First-principles data

Compound  Space group  Theory  Result  measured
Na$_3$CuH$_4$  Pmn2$_1$, #31  r²SCAN shifted to the HSE06 gap  n$_a$(589 nm) 1.97; index of refraction for b-polarized light (589 nm) 2.01; refractive index along the c axis at 589 nm 1.98  -
Cs2Mg3Br8  C2/m  r²SCAN+rVV10 shifted to the HSE06 gap  index of refraction for b-polarized light (589 nm) 1.74; principal refractive index at 589 nm (axis inclined 6° to c) 1.74; 589 nm index of refraction with vibration direction approximately normal to (100) 1.75  -
Na$_4$CrO$_5$  I4, #79  r²SCAN shifted to the HSE06 gap  refractive index perpendicular to the c axis at 589 nm 2.36; refractive index along the c axis at 589 nm 1.94  -
NaCaBiBr$_6$  P$\bar{3}$1c, #163  r²SCAN+rVV10 shifted to the HSE06 gap  refractive index perpendicular to the c axis at 589 nm 2.08; refractive index along the c axis at 589 nm 2.05  -
KTlPb$_2$Cl$_6$  R3, #146  r²SCAN shifted to the HSE06 gap+SOC  refractive index perpendicular to the c axis at 589 nm 2.09; refractive index along the c axis at 589 nm 2.04  -
C$_{14}$H$_{14}$O$_2$Se$_2$  P$\bar{1}$, #2  r²SCAN+rVV10 shifted to the HSE06 gap  refractive index for 589 nm light polarised at an angle of 4° to the a-axis 1.84; principal refractive index at 589 nm (axis inclined 32° to c) 2.01; refractive index for 589 nm light polarised at an angle of 17° to the b-axis 2.01  -
K$_2$MnHfSe$_4$  P2/m, #10  r²SCAN+rVV10 shifted to the HSE06 gap  n(589 nm) nearly ⊥ ab 2.49; index of refraction for b-polarized light (589 nm) 3.04; refractive index for 589 nm light polarised at an angle of 6° to the a-axis 3.26  -
GeSe  R3m  r²SCAN shifted to the HSE06 gap  refractive index perpendicular to the c axis at 589 nm 5.27; refractive index along the c axis at 589 nm 4.20  GeSe (Pnma): refractive index = 4.25 (at 589 nm)
BaHo$_2$CoO$_5$  Pnma, #62  r²SCAN+U shifted to the HSE06 gap  n$_a$(589 nm) 2.08; index of refraction for b-polarized light (589 nm) 2.04; refractive index along the c axis at 589 nm 2.06  -
LaTaN3  Cm  r²SCAN shifted to the HSE06 gap  principal refractive index at 589 nm (axis inclined 9° to c) 3.13; index of refraction for b-polarized light (589 nm) 3.21; 589 nm index of refraction with vibration direction approximately normal to (100) 3.24  -
6H-perovskite Ba$_3$CaRu$_2$O$_9$  -  r²SCAN shifted to the HSE06 gap  refractive index perpendicular to the c axis at 589 nm 2.32; refractive index along the c axis at 589 nm 2.57  -
Si$_2$HI  P2$_1$, #4  r²SCAN+rVV10 shifted to the HSE06 gap  principal refractive index at 589 nm (axis inclined 6° to c) 2.48; 589 nm index of refraction with vibration direction approximately normal to (100) 2.57; index of refraction for b-polarized light (589 nm) 2.65  -
Ti$_2$NiRuSb$_2$  I$\bar{4}$2d, #122  r²SCAN shifted to the HSE06 gap  refractive index perpendicular to the c axis at 589 nm 5.66; refractive index along the c axis at 589 nm 5.83  -
Li$_3$Pm$_2$YTe$_6$  C2/m, #12  r²SCAN+rVV10 shifted to the HSE06 gap  n(589 nm, E ⊥ ab) 3.05; index of refraction for b-polarized light (589 nm) 3.29; n$_a$(589 nm) 3.29  -
FrCmSe$_2$  R$\bar{3}$m, #166  r²SCAN+rVV10 shifted to the HSE06 gap  refractive index perpendicular to the c axis at 589 nm 2.59; refractive index along the c axis at 589 nm 2.45  -
DyMoB4  Pbam  r²SCAN shifted to the HSE06 gap  n$_a$(589 nm) 3.74; index of refraction for b-polarized light (589 nm) 4.02; refractive index along the c axis at 589 nm 3.83  -
Ti3O5(SeO3)  P1  r²SCAN shifted to the HSE06 gap  refractive index for 589 nm light polarised at an angle of 39° to the a-axis 2.07; refractive index for 589 nm light polarised at an angle of 17° to the b-axis 2.25; principal refractive index at 589 nm (axis inclined 32° to c) 2.28  -
Na$_8$Ga$_2$O$_7$  P2$_1$/c, #14  r²SCAN shifted to the HSE06 gap  refractive index for 589 nm light polarised at an angle of 7° to the a-axis 1.67; index of refraction for b-polarized light (589 nm) 1.67; n(589 nm) nearly ⊥ ab 1.68  -
Na4CmO4  C2/m  r²SCAN shifted to the HSE06 gap  principal refractive index at 589 nm (axis inclined 29° to c) 1.63; refractive index for 589 nm light polarised at an angle of 17° to the b-axis 1.83; refractive index for 589 nm light polarised at an angle of 56° to the a-axis 2.11  -
In(NH3)(NH2)F2  P21/c  r²SCAN+rVV10 shifted to the HSE06 gap  refractive index along the c axis at 589 nm 1.60; n(589 nm) for E ⊥ bc 1.61; index of refraction for b-polarized light (589 nm) 1.63  -
PbYAgF$_6$  P$\bar{3}$1c, #163  r²SCAN shifted to the HSE06 gap  refractive index perpendicular to the c axis at 589 nm 1.60; refractive index along the c axis at 589 nm 1.59  -
RbScSnCl$_6$  P312, #149  r²SCAN+rVV10 shifted to the HSE06 gap  refractive index perpendicular to the c axis at 589 nm 1.90; refractive index along the c axis at 589 nm 1.79  -
TlVHCl$_6$  P1, #1  r²SCAN+U+rVV10 shifted to the HSE06 gap  refractive index for 589 nm light polarised at an angle of 31° to the a-axis 2.01; principal refractive index at 589 nm (axis inclined 39° to c) 2.05; refractive index for 589 nm light polarised at an angle of 28° to the b-axis 2.09  -
RbSrVCl$_6$  P312, #149  r²SCAN+U+rVV10 shifted to the HSE06 gap  refractive index perpendicular to the c axis at 589 nm 1.68; refractive index along the c axis at 589 nm 1.66  -